Calculated properties

## TaMgSrBaO6 (F-43m), neutral antisite Mg on the Sr sublattice, 40-atom cell
r2SCAN+D3(BJ)-ATM results
N(E) within ~0.4 eV of EF: 0.690 states/eV per atom

## TlScGeCl6 (P312)
vdW-DF3-opt2 results
remark: doubtful
harmonic mean of the directional hole effective masses: 5.364 m_0

## ZnSn3O4 (Amm2), Zn-site Ga (site 1 of 2), 1 in 4
TM results
remark: doubtful: the run may have ended in a false, metastable or unconverged electronic or spin state
theoretical width of the largest electronic gap close to EF: 0.241 eV
theoretical energy of the lowest unoccupied state relative to the highest occupied state: 0.000 eV

## GaCr4AuS8 (F-43m), Au-site Zn, 1 in 4
PBEsol+DMFT results
remark: not the ground state
largest lasting magnetic moment of any d shell in the paramagnetic regime: 3.037 Bohr magnetons
highest instantaneous on-site magnetic moment of the d electrons: 3.274 Bohr magnetons

## AuPd4W(110) (Pmmm), 4.5 Å film
HSE06 results
theoretical band gap: 0.00 eV

## ZnMg2S2Se(100) (Cmc21), 6.0 Å film
LDA results
conduction band minimum below the vacuum level: 3.35 eV

## AgS2 (P2/c), neutral Ag vacancy defect (site 1 of 2), 24-atom cell
HSE06 results
theoretical energy of the lowest unoccupied state relative to the highest occupied state: 0.000 eV

## SnRh6W (P4/mmm)
v2-sregTM results
N(E) within ~0.4 eV of EF: 0.661 states/eV per atom

## Al6ZnPdSr2 (R-3), Al-site Si, 1 in 24
r2SCAN+SOC results
N(E) within ~0.4 eV of EF: 0.277 states/eV per atom

## Pt3Fe2 (Fdd2), neutral Pt vacancy defect (site 2 of 2), 30-atom cell, Pt-rich
MACE-MPA-0 (machine-learned potential) results
formation enthalpy: 1.54 eV

## In2Cs2As2S, film with its surfaces parallel to the (110) planes, about 12 Å thick (on the ordered crystal's own axes), with K for the outermost Cs
PBEsol results
ionization energy: 3.77 eV

## Cu3CoTi4(100) (I4mm), 6.4 Å film
EAM (force field) results
E_surf: 1.55 J/m^2

## ScY2N3 (Cmc21), Sc-site Cd, 16.7% Cd
PBEsol results
theoretical width of the largest electronic gap close to EF: 0.914 eV
theoretical energy of the lowest unoccupied state relative to the highest occupied state: 0.000 eV

## Sn2Pd3Mg2(11-20) (R3m), 4.5 Å film
PBEsol results
E_vac − EF: 4.10 eV

## Pt2YCa(110) (Fm-3m), 7.3 Å film
HSE06 results
E_vac − EF: 3.19 eV

## AgPt(010) (Pmmn), 9.4 Å film
HSEsol+SOC results
theoretical band gap: 0.00 eV